At the HSE06 hybrid DFT level, Br4Cs2F2W (space group C2/m) shows a calculated minimum direct band gap of 1.82 eV.

At the r2SCAN meta-GGA level, CaRh2Ga2 (space group I4/mmm) shows an interband contribution to ε2 at 0.5 eV of 29, an interband contribution to ε2 at 0.75 eV of 33, an interband contribution to ε2 at 1 eV of 69, an interband contribution to ε2 at 1.25 eV of 32, an interband contribution to ε2 at 1.5 eV of 24 and an interband contribution to ε2 at 2 eV of 18.